Simulation summary

| Formula | Space group | System | Functional | Result |
|---|---|---|---|---|
| Ti2InC | P63/mmc | (11-20) surface, 7.8 Å film | DFT (PBEsol) | average distance from each atom to its closest neighbor 2.264 Å; slab thickness between the outermost nuclei 6.139 Å; shortest interatomic contact 1.986 Å |
| Nb1 Se4 V1 | P2/m | isolated sheet, 1L | PBE+D3(BJ) | average distance from each atom to its closest neighbor 2.523 Å; distance between the outermost atomic planes 3.323 Å; lattice parameter a 3.380 Å; unit cell dimension b 5.859 Å |
| bismuth telluride | R-3m | isolated sheet, 2-layer stack | PBE+D3(BJ) | average distance from each atom to its closest neighbor 3.097 Å; distance between the outermost atomic planes 17.72 Å; mean interlayer spacing ⟨d⟩ 10.17 Å |
| Hf2 S2 Se3 Te1 Zr1 | - | isolated sheet | DFT (PBE) | average distance from each atom to its closest neighbor 2.626 Å; distance between the outermost atomic planes 3.537 Å; lattice parameter a 3.777 Å; unit cell dimension b 19.55 Å; average nearest-neighbor distance around S (CN = 3) 2.548 Å; average nearest-neighbor distance around Se (CN = 3) 2.695 Å |
| Mo1 Se1 Ta1 Te3 | - | isolated sheet | DFT (PBEsol) | average distance from each atom to its closest neighbor 2.644 Å; distance between the outermost atomic planes 3.779 Å; lattice parameter a 3.435 Å; unit cell dimension b 6.063 Å; average nearest-neighbor distance around Te (CN = 3) 2.755 Å; average nearest-neighbor distance around Se (CN = 3) 2.540 Å |
| Cu5 W1 | P6322 | (10-10) surface, 11.6 Å thick layer | DFT (PBEsol) | average distance from each atom to its closest neighbor 2.494 Å; slab thickness between the outermost nuclei 10.25 Å; shortest interatomic contact 2.448 Å |
| ruthenium arsenide | Pnma | (001) surface, 9.5 Å thick layer | r2SCAN meta-GGA | average distance from each atom to its closest neighbor 2.446 Å; slab thickness between the outermost nuclei 8.631 Å; shortest interatomic contact 2.411 Å |
| Cd3Zn2S5 | Cm | (010) surface, 8.1 Å film | DFT (PBE) | average distance from each atom to its closest neighbor 2.388 Å; slab thickness between the outermost nuclei 6.621 Å; shortest interatomic contact 2.280 Å |
| Al1 Ga2 In1 P4 | Cm | (010) surface, 7.8 Å thick layer | r2SCAN meta-GGA | average distance from each atom to its closest neighbor 2.348 Å; slab thickness between the outermost nuclei 6.519 Å; shortest interatomic contact 2.290 Å |
| CrB-type calcium monosilicide | - | (001) surface, 3.9 Å thick layer | DFT (PBEsol) | average distance from each atom to its closest neighbor 2.650 Å; slab thickness between the outermost nuclei 2.097 Å; shortest interatomic contact 2.311 Å |
| Si4 Ti1 V1 | Amm2 | (010) surface, 6.9 Å thick layer | DFT (PBEsol) | average distance from each atom to its closest neighbor 2.440 Å; slab thickness between the outermost nuclei 5.568 Å; shortest interatomic contact 2.379 Å |
| Ge1 Mo1 Si1 | I4mm | (110) surface, 6.9 Å thick layer | DFT (PBEsol) | average distance from each atom to its closest neighbor 2.566 Å; slab thickness between the outermost nuclei 4.826 Å; shortest interatomic contact 2.512 Å |